formula & symmetry & system & functional & remark & result \\
\hline
HfS2 & P-3m1 & cleavage on the (10-10) plane, 1T polytype, cut between atomic planes 1.05 Å apart, with S outermost on both sides & r2SCAN+rVV10 & - & density of broken bonds 9.4 per nm²; longitudinal elastic stiffness along the plane's normal 154 GPa \\
initially bare cubic TaN(100), then modified (N replaced by O: 5.2 per nm²) & - & recoil ejection of O from the surface, outward normal impulse on an outermost oxygen atom bound to the surface via 2 tantalum neighbors, 0.77 nm² simulation cell at 0 K & RPBE on r2SCAN geometries & not checked against measurements & frozen-atom removal energy (to take neutral O far away with every atom frozen) 7.78 eV \\
amorphous Ga-Zn oxide (Ga:Zn = 2:1) & - & Ga atom (bonded to 4 O; 2.03 Å from the defect) at an O vacancy (charge +2; the missing O was bonded to 2 Ga and 1 Zn; nearest metals Ga at 1.9 Å, Ga at 2.0 Å, Zn at 2.0 Å, Zn at 3.2 Å and Ga at 3.3 Å) & DFT (r2SCAN) & not checked against measurements; a learned potential made the glass; includes a lasting rearrangement of the glass; without the cell's charged background, about 0.2 eV higher per unit of positive charge; with the core hole its sign may differ & initial-state Ga 1s binding-energy shift (relative to its element's mean in the defect-free film) -0.02 eV; initial-state Ga 1s binding-energy shift (relative to the same atom without the defect) 0.09 eV \\
SiO$_2$ on Si(110) & - & Si dangling bond (backed by three Si, a centre of the Pb family) near the interface, 0.7 Å into the Si from interface 2, total charge 0, reaction: Si• + HF → Si-F + H & hybrid DFT (HSE06) & one path at one site in one model; an end point may not be fully relaxed; not checked against measurements & reaction energy from separated reactants to separated products 0.60 eV \\
α-cristobalite SiO2(101) with 4.9 single silanols per nm² & - & surface O atom (bonded to H and Si, and to La of the adsorbate; donating an H bond to O; 0.1 Å above the adsorbate-free surface's top heavy atom) beside intact adsorbed La(iPrCp)3, coverage 0.61 per nm² & PBEsol ΔSCF on r2SCAN+rVV10 geometries & its lab check passed, but had no case like this & core-level O 1s binding energy (from the vacuum level of the adsorbate-free surface, calibrated to one measured line) 538.56 eV; core-level O 1s binding-energy shift (relative to the substrate's own line) 0.62 eV \\
reaction Ir(MeCp)(cod)* → Ir(MeCp)* + cod* on Ir(211) precovered with 7.7 O per nm² & - & 1.82 nm² cell, cod: 1,5-cyclooctadiene & harmonic transition-state theory on optB88-vdW//rev-vdW-DF2 & the same calculation in rev-vdW-DF2 missed its lab check on clean surfaces' barriers; an adsorbed state may be short-lived; DFT didn't follow the whole path; may be too fast, as any rise to the separated fragments isn't counted & log10 of the forward rate constant in s⁻¹ (200 °C) 1.9; log10 of the forward rate constant in s⁻¹ (300 °C) 3.9; log10 of the forward rate constant in s⁻¹ (400 °C) 5.3 \\
ZrSiO4 & I41/amd & F on O's site next to interstitial H, charge 0, C1 symmetry, local vibrational mode: the highest of 4, mainly a stretch of Si-H & DFT (r2SCAN) & - & isotope shift of the harmonic wavenumber (D in place of the defect's H) -659.0 cm-1; harmonic H/D wavenumber ratio (D in place of the defect's H) 1.391; isotope shift of the harmonic wavenumber (³⁰Si in place of ²⁸Si at a Si 1.46 Å from the defect's H) -2.4 cm-1 \\
clean TiN(100) & - & C atom (in C4H12NSi; bonded to N and 3 C) of the adsorbed product of the step SiH2(NHtBu)2 → SiH2(NHtBu)* + NHtBu*, adsorbate coverage of 0.86 per nm² & PBEsol ΔSCF on r2SCAN+rVV10 geometries & not checked against measurements; the program warned about the relaxation's electronic state; the product may have lower forms; the hole is probably overscreened in this small cell & core-level C 1s binding-energy shift (relative to C bonded to N and 3 C in gaseous SiH2(NHtBu)2, after adding the adsorbate-free surface's work function) -0.99 eV \\
carborundum & P6$_3$mc & interstitial O at the C core of the basal 30° Shockley partial, 4H polytype, Burgers vector 1/3⟨1-100⟩, line along ⟨11-20⟩, glide plane (0001), core structure: glide set, with its core atoms paired along the line, one defect per 12.3 Å of line & DFT (r2SCAN) & this method missed its lab check in Si; the core shifts or is rebuilt, so it depends on the defects' spacing & binding energy to the dislocation (positive if they attract, Fermi level 0.44 eV above the valence band) 3.65 eV; binding energy to the dislocation (positive if they attract, Fermi level 1.85 eV above the valence band) 3.29 eV \\
hydroxylated monoclinic HfO2(-111), with 2.3 terminal OH and 2.3 bridging OH per nm² & - & band of the Si-O stretch of O bonded to two Hf and Si (one mode per cell) at the reacting site after the step O-H* + SiMe3(NMe2) → O-SiMe3* + HNMe2, 1.3 nm² cell & DFT (PBEsol) & the product may have lower forms & mean length of the stretching bonds 1.674 Å \\
ordered In$_{0.25}$Al$_{0.75}$P & P$\bar{4}$3m & point defect $\mathrm{Ti_{i}}$, ordered alloy & DFT (r2SCAN) & - & Bader charge of the Ti atom (defect charge +4) 1.55 e; Bader charge of the Ti atom (defect charge +3) 1.43 e; Bader charge of the Ti atom (defect charge +2) 1.22 e; Bader charge of the Ti atom (defect charge +1) 1.00 e \\
gaseous CrO3 & - & name: chromium trioxide & CCSD(T)//ωB97X-D3(BJ) & a large triples correction; spin-contaminated & adiabatic electron affinity 3.56 eV \\
Zn/Sn co-doped rocksalt GaN with 16.7% Zn and 16.7% Sn on the cation sites & - & σ = 0, single SQS configuration, Ga$_{32}$Zn$_8$Sn$_8$N$_{48}$ & r2SCAN+rVV10 & - & volume per cation site 19.93 Å³ \\
NiCl$_2$* dissociation to NiCl* + Cl* on the (100) face of Ni-terminated δ-Ni$_2$Si, axes chosen so that b < a < c, carrying 5.7 I per nm² & - & supercell area of 1.05 nm² & r2SCAN+rVV10//rev-vdW-DF2 & the same calculation in rev-vdW-DF2 missed its lab check on clean surfaces' barriers; the barrier may be too low, as DFT didn't follow the whole path & reverse activation barrier from the separately adsorbed products 1.26 eV; energy of the transition state relative to the gas-phase reactant -2.64 eV; energy of the transition state less that on the clean surface, both relative to the gas 0.83 eV \\
cubic strontium titanium oxide & - & point defect $\mathrm{Au_{i}}$ & DFT (r2SCAN) & - & Bader charge of the Au atom (defect charge +3) 1.04 e; Bader charge of the Au atom (defect charge +1) 0.32 e \\
amorphous mixed oxide of indium, gallium and zinc in the atomic proportions 3:2:1 & - & O atom (neighbours Zn at 1.98 Å (which has 4 O), In at 2.09 Å (5 O), In at 2.15 Å (5 O), In at 2.43 Å (5 O); 2.58 Å from the defect) at interstitial H (charge -1; as H on metal; nearest metals Zn at 1.8 Å, In at 1.8 Å, In at 2.7 Å, Zn at 3.3 Å and Zn at 3.3 Å) & LAK on r2SCAN geometries & such values missed their lab check; a learned potential made the glass; usually not the lowest form at this charge & quadrupole coupling C_Q of ¹⁷O 1.41 MHz; field-gradient asymmetry η 0.16 \\